Calculated properties

rev-vdW-DF2 predicts that the reaction W((CH3)3CN)2* + O* → W(CH3C(CH2)(CH3)N)((CH3)3CN)* + OH* on W(110) (remark: this method missed its lab check) has an E_TS − E_IS, with the reactants adsorbed separately as the initial state of 1.48 eV.
r2SCAN ΔSCF on r2SCAN+rVV10 geometries predicts that a surface O atom (bonded to Si, and to Zr of the adsorbate; 0.4 Å below the adsorbate-free surface's top heavy atom) beside the adsorbed product of the step O-H* + Zr(NMe2)4 → O-Zr(NMe2)3* + HNMe2 on α-cristobalite SiO2(101) with 4.9 single silanols per nm² (coverage 0.61 per nm²) (remark: its lab check passed, but had no case like this; the product may have lower forms) has an O 1s core-level binding energy (CLBE, from the surface's pre-adsorption vacuum level, aligned to one measured peak) of 536.23 eV, an O 1s CLS relative to the substrate component of -1.74 eV, an O 1s BE shift from the substrate line (initial-state part only) of -1.00 eV and a final-state contribution to the O 1s core-level shift relative to the substrate peak of -0.74 eV.
PBEsol ΔSCF on r2SCAN+rVV10 geometries gives an O atom (bonded to 2 Si of the surface) of reacted H2O2 (split into H2O (with no bond to the surface) and O (on Si)) on CH3–Si(111) with 100% coverage of the atop sites (θ = 0.87 nm⁻²) (remark: other products may be lower) an O 1s core-level binding energy (CLBE, from the surface's pre-adsorption vacuum level, aligned to one measured peak) of 534.90 eV.
PBEsol ΔSCF on r2SCAN+rVV10 geometries predicts that a Cl atom (in Cl2HSi; bonded to Si; accepting an H bond from O; one of 2 alike) of reacted SiHCl3 (split into Cl2HSi (on O) and Cl (on Ga)) on amorphous InGaZnO4 surface with OH at an areal density of 6.9 nm⁻² (θ = 0.86 nm⁻²) (remark: its lab check passed, but had no case like this; one small patch, and a learned potential made the glass; the surface is metastable, as it has a lower form; other products may be lower) has a Cl 2p3/2 core-level binding energy (CLBE, from the surface's pre-adsorption vacuum level, aligned to one measured peak) of 205.22 eV.
rev-vdW-DF2 predicts that the dissociation step *Ru(PF3)5 → *Ru(PF3)4 + *PF3 on the (0001) facet of Ru (remark: this method missed its lab check; the saddle is mainly another motion than the bond's breaking) has an E_a from the adsorbed reactant of 0.44 eV and an energy of the activated complex relative to the reactant in the gas phase of -0.07 eV.
scalar-relativistic r2SCAN predicts that a pair of neutral Y and Mo atoms in vacuum (lowest electronic state found, positive when Mo carries the partial positive charge) has an electric dipole moment at an internuclear distance of 0.3 Å of -1.46 D, an electric dipole moment at an internuclear distance of 0.35 Å of 1.64 D, an electric dipole moment at an internuclear distance of 0.4 Å of 3.72 D, an electric dipole moment at an internuclear distance of 0.45 Å of 0.57 D, an electric dipole moment at an internuclear distance of 0.5 Å of 0.61 D and an electric dipole moment at an internuclear distance of 0.6 Å of 0.32 D.
PBE0-D3(BJ)//ωB97X-D3(BJ) predicts that the gas-phase dissociative electron attachment e⁻ + MeCHO → HCO⁻ + CH3 (parent molecule: acetaldehyde) (remark: not checked against measurements) has a thermochemical threshold E_th(0 K) of 3.33 eV.
r2SCAN+rVV10 with HSE06 band edges gives the Si_i defect in 2H-molybdenum disulfide (best-case growth conditions for incorporation, μ_Si = -0.26 eV with the elemental standard state as zero) (remark: a lower state may be missing; not checked against measurements) an E_form at the VBM (q = +2) of 1.87 eV, an E_form at the VBM (q = +1) of 2.70 eV, an E_form at the VBM (q = -2) of 6.24 eV and a defect formation energy E^f for a mid-gap Fermi level of 3.35 eV.